{"formula": "amorphous In-Ga-Zn oxide (In:Ga:Zn = 4:2:3)", "case": "In atom (bonded to 6 O; 3.61 Å from the defect) at interstitial H (charge +1; as a hydroxyl; nearest metals Zn at 2.4 Å, In at 2.5 Å, Zn at 2.5 Å, In at 2.6 Å and In at 2.6 Å)", "xc": "DFT (r2SCAN)", "remark": "not checked against measurements; a learned potential made the glass; without the cell's charged background, about 0.2 eV higher per unit of positive charge; with the core hole its sign may differ", "ΔE_B(In 1s, initial state) with respect to the pristine-film In average [eV]": -0.50, "initial-state In 1s core-level shift (CLS) from the same atom's binding energy in the pristine structure [eV]": 0.06}
{"formula": "amorphous form of InGaZnO₄", "case": "In atom (bonded to 5 O; 3.97 Å from the defect) at interstitial H (charge +1; as a hydroxyl; nearest metals Ga at 2.3 Å, Ga at 2.4 Å, Zn at 2.6 Å, Zn at 2.6 Å and Ga at 2.9 Å)", "xc": "DFT (r2SCAN)", "remark": "not checked against measurements; a learned potential made the glass; without the cell's charged background, about 0.2 eV higher per unit of positive charge; with the core hole its sign may differ", "ΔE_B(In 1s, initial state) with respect to the pristine-film In average [eV]": 0.33, "initial-state In 1s core-level shift (CLS) from the same atom's binding energy in the pristine structure [eV]": -0.01}
{"formula": "amorphous In-Ga-Zn oxide (In:Ga:Zn = 2:1:3)", "case": "In atom (bonded to 6 O; 3.51 Å from the defect) at an O vacancy holding one H (charge +1; as H on metal; the missing O was bonded to 1 In and 2 Zn; nearest metals Zn at 2.0 Å, Zn at 2.2 Å, In at 2.5 Å, Zn at 3.0 Å and In at 3.1 Å)", "xc": "DFT (r2SCAN)", "remark": "not checked against measurements; a learned potential made the glass; without the cell's charged background, about 0.2 eV higher per unit of positive charge; with the core hole its sign may differ", "ΔE_B(In 1s, initial state) with respect to the pristine-film In average [eV]": 0.14, "initial-state In 1s core-level shift (CLS) from the same atom's binding energy in the pristine structure [eV]": 0.08}
{"formula": "amorphous mixed oxide of indium, gallium and zinc in the atomic proportions 10:1:1", "case": "In atom (with a share of the trapped electrons; neighbours O at 2.03, 2.15, 2.16 and 2.29 Å; nearest metal In at 3.01 Å; 1.93 Å from the defect) at an O vacancy (charge 0; the missing O was bonded to 4 In; nearest metals In at 1.9 Å, In at 2.1 Å, In at 2.3 Å, In at 2.3 Å and In at 3.4 Å)", "xc": "DFT (r2SCAN)", "remark": "not checked against measurements; a learned potential made the glass; with the core hole its sign may differ", "ΔE_B(In 1s, initial state) with respect to the pristine-film In average [eV]": 0.20, "initial-state In 1s core-level shift (CLS) from the same atom's binding energy in the pristine structure [eV]": 0.24}
{"formula": "amorphous mixed oxide of indium, gallium and zinc in the atomic proportions 3:1:1", "case": "In atom (with a share of the trapped electrons; neighbours O at 2.12, 2.17, 2.19, 2.36 and 2.41 Å; nearest metal In at 3.04 Å; 3.37 Å from the defect) at interstitial H (charge -1; as a hydroxyl; nearest metals In at 2.5 Å, In at 2.6 Å, In at 2.7 Å, Zn at 2.8 Å and In at 2.8 Å)", "xc": "DFT (r2SCAN)", "remark": "not checked against measurements; a learned potential made the glass; metals trap two of the electrons, and in HSE06 such forms are almost never as stable as charge +1; includes a lasting rearrangement of the glass; without the cell's charged background, about 0.2 eV higher per unit of positive charge; with the core hole its sign may differ", "ΔE_B(In 1s, initial state) with respect to the pristine-film In average [eV]": 0.46, "initial-state In 1s core-level shift (CLS) from the same atom's binding energy in the pristine structure [eV]": 0.47}
{"formula": "amorphous In-Ga-Zn oxide (In:Ga:Zn = 5:1:3)", "case": "In atom (bonded to 6 O; 2.52 Å from the defect) at interstitial H (charge -1; as a hydroxyl; nearest metals In at 2.5 Å, In at 2.6 Å, In at 2.6 Å, In at 2.7 Å and Zn at 3.4 Å)", "xc": "DFT (r2SCAN)", "remark": "not checked against measurements; a learned potential made the glass; it may ionize in a larger cell; metals trap two of the electrons, and in HSE06 such forms are almost never as stable as charge +1; includes a lasting rearrangement of the glass; without the cell's charged background, about 0.2 eV higher per unit of positive charge; with the core hole its sign may differ", "ΔE_B(In 1s, initial state) with respect to the pristine-film In average [eV]": -0.02, "initial-state In 1s core-level shift (CLS) from the same atom's binding energy in the pristine structure [eV]": 0.17}
{"formula": "amorphous mixed oxide of indium, gallium and zinc in the atomic proportions 3:2:1", "case": "In atom (bonded to 5 O; to 6 O without the defect; 3.00 Å from the defect) at interstitial H (charge -1; as a hydroxyl; nearest metals Ga at 2.4 Å, Zn at 2.6 Å, In at 2.7 Å, Ga at 2.8 Å and In at 2.9 Å)", "xc": "DFT (r2SCAN)", "remark": "not checked against measurements; a learned potential made the glass; it may ionize in a larger cell; metals trap two of the electrons, and in HSE06 such forms are almost never as stable as charge +1; without the cell's charged background, about 0.2 eV higher per unit of positive charge; with the core hole its sign may differ", "ΔE_B(In 1s, initial state) with respect to the pristine-film In average [eV]": 0.19, "initial-state In 1s core-level shift (CLS) from the same atom's binding energy in the pristine structure [eV]": 0.80}
{"formula": "amorphous oxide of In and Zn in the atomic ratio 5:1", "case": "In atom (bonded to 5 O; to 6 O without the defect; 2.76 Å from the defect) at an O vacancy holding one H (charge +1; as H on metal; the missing O was bonded to 4 In and 1 Zn; nearest metals Zn at 1.9 Å, In at 2.4 Å, In at 2.6 Å, In at 2.8 Å and In at 2.8 Å)", "xc": "DFT (r2SCAN)", "remark": "not checked against measurements; a learned potential made the glass; without the cell's charged background, about 0.2 eV higher per unit of positive charge; with the core hole its sign may differ", "ΔE_B(In 1s, initial state) with respect to the pristine-film In average [eV]": 0.46, "initial-state In 1s core-level shift (CLS) from the same atom's binding energy in the pristine structure [eV]": 0.19}
{"formula": "amorphous mixed oxide of indium, gallium and zinc in the atomic proportions 3:1:2", "case": "In atom (bonded to 6 O; 2.92 Å from the defect) at interstitial H (charge +1; as a hydroxyl; nearest metals Zn at 2.5 Å, Ga at 2.5 Å, In at 2.6 Å, In at 2.8 Å and In at 2.9 Å)", "xc": "DFT (r2SCAN)", "remark": "not checked against measurements; a learned potential made the glass; without the cell's charged background, about 0.2 eV higher per unit of positive charge; with the core hole its sign may differ", "ΔE_B(In 1s, initial state) with respect to the pristine-film In average [eV]": 0.27, "initial-state In 1s core-level shift (CLS) from the same atom's binding energy in the pristine structure [eV]": 0.43}
{"formula": "amorphous oxide of In and Ga in the atomic ratio 3:1", "case": "In atom (neighbours O at 2.06, 2.11, 2.16, 2.25 and 2.32 Å; H at 1.89 Å; nearest metal In at 3.26 Å; 1.89 Å from the defect) at interstitial H (charge -1; as H on metal; nearest metals In at 1.9 Å, In at 2.0 Å, Ga at 3.0 Å, In at 3.1 Å and In at 3.4 Å)", "xc": "DFT (r2SCAN)", "remark": "not checked against measurements; a learned potential made the glass; usually not the lowest form at this charge; includes a lasting rearrangement of the glass; without the cell's charged background, about 0.2 eV higher per unit of positive charge; with the core hole its sign may differ", "ΔE_B(In 1s, initial state) with respect to the pristine-film In average [eV]": -0.37, "initial-state In 1s core-level shift (CLS) from the same atom's binding energy in the pristine structure [eV]": -0.29}
{"formula": "amorphous form of In₂O₃", "case": "In atom (neighbours O at 2.09, 2.23, 2.24, 2.34 and 2.58 Å; H at 1.83 Å; nearest metal In at 3.19 Å; 1.83 Å from the defect) at an O vacancy holding one H (charge -1; as H on metal; the missing O was bonded to 3 In; nearest metals In at 1.4 Å, In at 1.9 Å, In at 2.3 Å, In at 3.1 Å and In at 3.8 Å)", "xc": "DFT (r2SCAN)", "remark": "not checked against measurements; a learned potential made the glass; metals trap two of the electrons, and in HSE06 such forms are almost never as stable as charge +1; without the cell's charged background, about 0.2 eV higher per unit of positive charge; with the core hole its sign may differ", "ΔE_B(In 1s, initial state) with respect to the pristine-film In average [eV]": 0.43, "initial-state In 1s core-level shift (CLS) from the same atom's binding energy in the pristine structure [eV]": 0.22}
{"formula": "amorphous mixed oxide of indium, gallium and zinc in the atomic proportions 5:1:6", "case": "In atom (neighbours O at 2.07, 2.09, 2.11, 2.12 and 2.19 Å; nearest metal Zn at 3.06 Å), defect-free, quenched sample 3", "xc": "DFT (r2SCAN)", "remark": "not checked against measurements; a learned potential made the glass", "ΔE_B(In 1s, initial state) with respect to the pristine-film In average [eV]": -0.42}
{"formula": "amorphous mixed oxide of indium, gallium and zinc in the atomic proportions 1:2:1", "case": "In atom (bonded to 5 O; 3.67 Å from the defect) at interstitial H (charge -1; as H on metal; nearest metals Ga at 1.6 Å, Ga at 2.4 Å, Ga at 2.7 Å, Ga at 2.8 Å and Zn at 3.4 Å)", "xc": "DFT (r2SCAN)", "remark": "not checked against measurements; a learned potential made the glass; usually not the lowest form at this charge; without the cell's charged background, about 0.2 eV higher per unit of positive charge; with the core hole its sign may differ", "ΔE_B(In 1s, initial state) with respect to the pristine-film In average [eV]": -0.47, "initial-state In 1s core-level shift (CLS) from the same atom's binding energy in the pristine structure [eV]": 0.02}
{"formula": "amorphous mixed oxide of indium, gallium and zinc in the atomic proportions 2:1:1", "case": "In atom (bonded to 4 O; 3.13 Å from the defect) at an O vacancy (charge +2; the missing O was bonded to 2 In and 1 Zn; nearest metals In at 2.2 Å, Zn at 2.4 Å, In at 2.4 Å, In at 3.1 Å and Zn at 3.2 Å)", "xc": "DFT (r2SCAN)", "remark": "not checked against measurements; a learned potential made the glass; without the cell's charged background, about 0.2 eV higher per unit of positive charge; with the core hole its sign may differ", "ΔE_B(In 1s, initial state) with respect to the pristine-film In average [eV]": 0.28, "initial-state In 1s core-level shift (CLS) from the same atom's binding energy in the pristine structure [eV]": -0.04}
{"formula": "amorphous In-Ga oxide (In:Ga = 1:1)", "case": "In atom (bonded to 4 O; 3.46 Å from the defect) at an O vacancy holding one H (charge +1; as H on metal; the missing O was bonded to 3 In; nearest metals In at 2.0 Å, In at 2.1 Å, In at 2.5 Å, Ga at 3.2 Å and In at 3.5 Å)", "xc": "DFT (r2SCAN)", "remark": "not checked against measurements; a learned potential made the glass; without the cell's charged background, about 0.2 eV higher per unit of positive charge; with the core hole its sign may differ", "ΔE_B(In 1s, initial state) with respect to the pristine-film In average [eV]": -0.31, "initial-state In 1s core-level shift (CLS) from the same atom's binding energy in the pristine structure [eV]": 0.18}
{"formula": "amorphous oxide of In and Zn in the atomic ratio 1:2", "case": "In atom (bonded to 5 O; 3.27 Å from the defect) at an O vacancy holding one H (charge -1; as H on metal; the missing O was bonded to 4 In; nearest metals In at 1.9 Å, In at 2.2 Å, In at 2.3 Å, In at 2.7 Å and Zn at 2.9 Å)", "xc": "DFT (r2SCAN)", "remark": "not checked against measurements; a learned potential made the glass; it may ionize in a larger cell; metals trap two of the electrons, and in HSE06 such forms are almost never as stable as charge +1; without the cell's charged background, about 0.2 eV higher per unit of positive charge; with the core hole its sign may differ", "ΔE_B(In 1s, initial state) with respect to the pristine-film In average [eV]": 0.28, "initial-state In 1s core-level shift (CLS) from the same atom's binding energy in the pristine structure [eV]": 0.02}